wurtzite magnesium selenide(11-20) surface, 4.2 Å slab / PBEsol / ionisation energy: 6.4 eV